## FeB-type LaSi [Pnma]
r2SCAN results
site magnetic moment (max.): 0.08 Bohr magnetons
volume magnetization μ0M: 0.00 T
absolute spin polarisation at the Fermi level: 0.00 %
FM stabilisation energy against the most favourable competing order: -7 meV per magnetic atom

## DyMn4Al8 [I4/mmm]
r2SCAN results
remark: 4f moments left out
site magnetic moment (max.): 2.74 Bohr magnetons
volume magnetization μ0M: 0.00 T
absolute spin polarisation at the Fermi level: 0.00 %
FM stabilisation energy against the most favourable competing order: -23 meV per magnetic atom

## Zr4Mn3Fe3Co2 [Amm2]
r2SCAN results
site magnetic moment (max.): 3.12 Bohr magnetons
volume magnetization μ0M: 0.94 T
absolute spin polarisation at the Fermi level: 19 %
FM stabilisation energy against the most favourable competing order: 33 meV per magnetic atom

## VMoC2 [P63/mmc]
r2SCAN results
site magnetic moment (max.): 0.63 Bohr magnetons
volume magnetization μ0M: 0.00 T
absolute spin polarisation at the Fermi level: 0.00 %
FM stabilisation energy against the most favourable competing order: -13 meV per magnetic atom

## La6GaTe5 [P-3m1]
r2SCAN+D4 results
remark: the magnetic order is undecided
site magnetic moment (max.): 0.25 Bohr magnetons
volume magnetization μ0M: 0.00 T
absolute spin polarisation at the Fermi level: 0.00 %
FM stabilisation energy against the most favourable competing order: -3 meV per magnetic atom

## CrTiTaO6 [Cmm2]
r2SCAN+U results
site magnetic moment (max.): 2.43 Bohr magnetons
volume magnetization μ0M: 0.00 T
FM stabilisation energy against the most favourable competing order: -4 meV per magnetic atom

## Sr3La3Zn2RuO12 [Cm]
r2SCAN results
site magnetic moment (max.): 1.53 Bohr magnetons
volume magnetization μ0M: 0.00 T
FM stabilisation energy against the most favourable competing order: -9 meV per magnetic atom

## LiWIn26P26 [Cm]
r2SCAN results
site magnetic moment (max.): 0.21 Bohr magnetons
volume magnetization μ0M: 0.00 T
FM stabilisation energy against the most favourable competing order: -10 meV per magnetic atom

## NaMg8Hg22RuSe32 [Cmm2]
r2SCAN+rVV10 results
remark: the magnetic order is undecided
site magnetic moment (max.): 0.56 Bohr magnetons
volume magnetization μ0M: 0.01 T
FM stabilisation energy against the most favourable competing order: 3 meV per magnetic atom

## TiAuAl [P63/mmc]
r2SCAN results
site magnetic moment (max.): 0.81 Bohr magnetons
volume magnetization μ0M: 0.00 T
absolute spin polarisation at the Fermi level: 0.00 %
FM stabilisation energy against the most favourable competing order: -13 meV per magnetic atom

## Pb8Tb18TiI18 [Cm]
r2SCAN+rVV10 results
remark: 4f moments left out
site magnetic moment (max.): 2.04 Bohr magnetons
volume magnetization μ0M: 0.00 T
absolute spin polarisation at the Fermi level: 0.00 %
FM stabilisation energy against the most favourable competing order: -14 meV per magnetic atom

## Mn2AlO6 [Pbcn]
r2SCAN results
site magnetic moment (max.): 2.41 Bohr magnetons
volume magnetization μ0M: 0.72 T
absolute spin polarisation at the Fermi level: 100 %
FM stabilisation energy against the most favourable competing order: 11 meV per magnetic atom

## SrCa2Ru2O7 [Cmc21]
r2SCAN+rVV10 results
remark: the magnetic order is undecided
site magnetic moment (max.): 1.12 Bohr magnetons
volume magnetization μ0M: 0.32 T
absolute spin polarisation at the Fermi level: 100 %
FM stabilisation energy against the most favourable competing order: 0.0 meV per magnetic atom

## defect pyrochlore Pb4Ru4O13
r2SCAN results
site magnetic moment (max.): 1.06 Bohr magnetons
volume magnetization μ0M: 0.00 T
absolute spin polarisation at the Fermi level: 0.00 %
FM stabilisation energy against the most favourable competing order: -131 meV per magnetic atom

## LiSr2IrO6 [Cmc21]
r2SCAN results
site magnetic moment (max.): 0.75 Bohr magnetons
volume magnetization μ0M: 0.19 T
FM stabilisation energy against the most favourable competing order: 5 meV per magnetic atom

## VWO4 [Pbcn]
r2SCAN results
remark: the magnetic order is undecided
site magnetic moment (max.): 1.67 Bohr magnetons
volume magnetization μ0M: 0.00 T
absolute spin polarisation at the Fermi level: 0.00 %
FM stabilisation energy against the most favourable competing order: -16 meV per magnetic atom

## RbNaBa5Sc4Sn4 [I4mm]
r2SCAN+rVV10 results
remark: the magnetic order is undecided
site magnetic moment (max.): 0.42 Bohr magnetons
volume magnetization μ0M: 0.00 T
absolute spin polarisation at the Fermi level: 0.00 %
FM stabilisation energy against the most favourable competing order: -2 meV per magnetic atom

## Li2FeAlO4 [C2221]
r2SCANh results
site magnetic moment (max.): 3.79 Bohr magnetons
volume magnetization μ0M: 0.00 T
FM stabilisation energy against the most favourable competing order: -5 meV per magnetic atom

## Ba2P [Fm-3m]
r2SCAN+rVV10 results
remark: the magnetic order is undecided
site magnetic moment (max.): 0.07 Bohr magnetons
volume magnetization μ0M: 0.07 T
absolute spin polarisation at the Fermi level: 19 %

## NiMoN2 [P63/mmc]
r2SCAN results
site magnetic moment (max.): 1.37 Bohr magnetons
volume magnetization μ0M: 0.00 T
absolute spin polarisation at the Fermi level: 0.00 %
FM stabilisation energy against the most favourable competing order: -114 meV per magnetic atom

## Mn2FeCoAl4 [C2/m]
r2SCAN results
site magnetic moment (max.): 3.11 Bohr magnetons
volume magnetization μ0M: 0.00 T
absolute spin polarisation at the Fermi level: 0.00 %

## Ni3RhPt2 [C2/m]
r2SCAN results
site magnetic moment (max.): 1.00 Bohr magnetons
volume magnetization μ0M: 0.53 T
absolute spin polarisation at the Fermi level: 41 %
FM stabilisation energy against the most favourable competing order: 43 meV per magnetic atom

## InTa6Si6N15 [P-62m]
r2SCAN results
remark: the magnetic order is undecided
site magnetic moment (max.): 0.05 Bohr magnetons
volume magnetization μ0M: 0.04 T
absolute spin polarisation at the Fermi level: 66 %

## Ca6Ni16Si7 [Fm-3m]
r2SCAN results
site magnetic moment (max.): 0.21 Bohr magnetons
volume magnetization μ0M: 0.08 T
absolute spin polarisation at the Fermi level: 19 %
FM stabilisation energy against the most favourable competing order: 16 meV per magnetic atom

## MnTiO4 [P4/m]
r2SCAN+U results
remark: the magnetic order is undecided
site magnetic moment (max.): 2.66 Bohr magnetons
volume magnetization μ0M: 0.48 T
FM stabilisation energy against the most favourable competing order: 0.0 meV per magnetic atom

## Ni5Sb4O15 [P-3]
r2SCAN results
remark: the magnetic order is undecided
site magnetic moment (max.): 1.66 Bohr magnetons
volume magnetization μ0M: 0.00 T
absolute spin polarisation at the Fermi level: 0.00 %
FM stabilisation energy against the most favourable competing order: -6 meV per magnetic atom

## SrFeO4 [Pnma]
r2SCAN results
site magnetic moment (max.): 1.27 Bohr magnetons
volume magnetization μ0M: 0.00 T
FM stabilisation energy against the most favourable competing order: -12.6 meV per magnetic atom

## PdAl4F15 [C2]
r2SCAN results
remark: the magnetic order is undecided
site magnetic moment (max.): 0.64 Bohr magnetons
volume magnetization μ0M: 0.05 T
FM stabilisation energy against the most favourable competing order: 0.0 meV per magnetic atom

## Fe5Co4Ge [Cmmm]
r2SCAN results
site magnetic moment (max.): 3.04 Bohr magnetons
volume magnetization μ0M: 2.11 T
absolute spin polarisation at the Fermi level: 4 %
FM stabilisation energy against the most favourable competing order: 176 meV per magnetic atom

## SrCa4Ni18 [R3m]
r2SCAN results
remark: the magnetic order is undecided
site magnetic moment (max.): 0.60 Bohr magnetons
volume magnetization μ0M: 0.28 T
absolute spin polarisation at the Fermi level: 55 %
FM stabilisation energy against the most favourable competing order: 0.0 meV per magnetic atom

## EuBi11O11(SO3)6F [P1]
r2SCAN results
remark: the magnetic order is undecided
site magnetic moment (max.): 6.57 Bohr magnetons
volume magnetization μ0M: 0.12 T
FM stabilisation energy against the most favourable competing order: 0.0 meV per magnetic atom

## LiTb4Ni [Cmc21]
r2SCAN results
remark: 4f moments left out
site magnetic moment (max.): 0.10 Bohr magnetons
volume magnetization μ0M: 0.02 T
absolute spin polarisation at the Fermi level: 7 %
FM stabilisation energy against the most favourable competing order: 15 meV per magnetic atom